Calculated properties

- diamond (carbon), Be at a substitutional site, charge 0, spin 1, about Cs symmetry, nucleus: C with 4 C at 1.50 to 1.55 Å, 1.5 Å from the atom with the most spin, mean of 2 alike, the higher in isotropic coupling's size of 2 such: r²SCAN on HSE06 geometries (remark: in a test radical the isotropic part was over 25% off the all-electron value) isotropic ¹³C hyperfine coupling a -4.42 MHz, axial ¹³C hyperfine coupling b (A∥ = a + 2b) 1.37 MHz
- 4H-silicon carbide, Cd dopant on a Si site, 4H polytype, charge -1, spin 1/2, on the hexagonal site of Si, about C1 symmetry, nucleus: C with 3 Si at 1.81 to 1.84 Å and 1 Cd at 2.15 Å, 3.5 Å from the atom with the most spin: r²SCAN on HSE06 geometries (remark: in a test radical the isotropic part was over 25% off the all-electron value) isotropic ¹³C hyperfine coupling a 21.9 MHz, axial ¹³C hyperfine coupling b (A∥ = a + 2b) 16.1 MHz